Computed values

PPdRu (110) [F-43m, No. 216], d_slab = 7.8 Å by DFT-r2SCAN → work function 4.72 eV
BCrW (100) [Pnma, No. 62], d_slab = 8.8 Å by r2SCAN+rVV10 → work function 4.97 eV
GeMn6V5 (010) [Cmmm, No. 65], d_slab = 12.0 Å by BEEF-vdW (remark: doubtful) → work function 4.91 eV
Cu3ScY2 (101) [P4/mmm, No. 123], d_slab = 12.7 Å by HISS → work function 3.30 eV
LaCuIrGe2 [I-4m2], (100) surface, 4.2 Å film by rev-vdW-DF2 → work function 3.84 eV
AuHf3Sb2Zr3 (10-10) [P-62m, No. 189], d_slab = 6.7 Å by r2SCAN+SOC → work function 3.99 eV
Pd2Sc2Sn (100) [P4/mbm, No. 127], d_slab = 7.5 Å by MS1 → work function 3.53 eV
BaInRh2 (10-10) [P63/mmc, No. 194], d_slab = 12.0 Å by DFT-HSE06 → work function 2.90 eV
Al2Ga3P4Sb (010) [Imm2, No. 44], d_slab = 5.9 Å by DFT-PBEsol → work function 4.91 eV
Mg4Rh2PtAu [R-3m], (10-10) surface, 3.8 Å film by r2SCAN+SOC → work function 3.77 eV
CrRu2Zn (110) [P4/mmm, No. 123], d_slab = 8.1 Å by MVS → work function 4.83 eV
BaCu2In (11-20) [R-3m, No. 166], d_slab = 6.7 Å by HISS+SOC → work function 3.15 eV
BaFe2H6 (10-11) [P6/mmm, No. 191], d_slab = 9.2 Å by DFT-r2SCAN → work function 3.60 eV
Pt8Ru (110) [I4/mmm, No. 139], d_slab = 5.9 Å by r2SCAN+SOC → work function 5.57 eV
AgAuMn (100) [I4mm, No. 107], d_slab = 6.6 Å by DFT-HSE06 (remark: doubtful) → work function 3.99 eV
CaGaSiZn2, (100) surface slab, roughly 8 angstroms thick, using the ordered phase's crystallographic axes, outermost calcium atoms replaced by strontium by DFT-r2SCAN → work function 3.67 eV